Calculated properties

V_As near the interface of coherently strained Al0.25Ga0.75As on GaAs(001), GaAs side of interface 1, depth 0.7 Å, 4 Ga first neighbours by HISS (remark: one site in one model; a metastable level in HSE06; the defect moves or rebonds away from this site; not converged with the cell's size; the same calculation in HSE06 missed its lab check) => thermodynamic charge transition level ε(-1/-2) referenced to the GaAs valence band maximum 1.28 eV, thermodynamic charge transition level ε(-2/-3) referenced to the GaAs valence band maximum 0.82 eV
gaseous CHBrI, name: bromoiodomethyl radical by binary-encounter-Bethe (BEB) theory on G0W0 levels//ωB97X-D3(BJ) (remark: not checked against measurements) => electron-impact ionization rate constant (Maxwellian EEDF, Te = 2 eV) 5.9e-16 m³/s, electron-impact ionization rate constant (Maxwellian EEDF, Te = 3 eV) 4.1e-15 m³/s, electron-impact ionization rate constant (Maxwellian EEDF, Te = 5 eV) 2.3e-14 m³/s, electron-impact ionization rate constant (Maxwellian EEDF, Te = 10 eV) 1e-13 m³/s
dissociation of adsorbed N2O into adsorbed N2 and O on CO-precovered Mo(110) (10.7 CO per nm²), periodic surface cell of 1.12 square nanometres by rev-vdW-DF2 (remark: this method missed its lab check on clean surfaces' barriers; the layer rearranges into a higher form than its reference, and a lower one may exist) => reverse reaction barrier with respect to separately adsorbed products 2.77 eV
SiO2(101) (α-cristobalite, 4.9 single silanols/nm²), band of the Si-O stretch of O bonded to Mg and Si (one mode per cell) at the reacting site after the step O-SiMe3* + MgCp2 → O-Mg(C5H5)* + Si(C5H5)Me3 (earlier: SiMe3(NMe2) binds at O-H and loses NMe2 as HNMe2), slab model with a cell area of 1.6 nm² by PBEsol (remark: such values missed their lab check in r2SCAN+rVV10; the product may have lower forms) => band position (harmonic approximation) 1007 cm^-1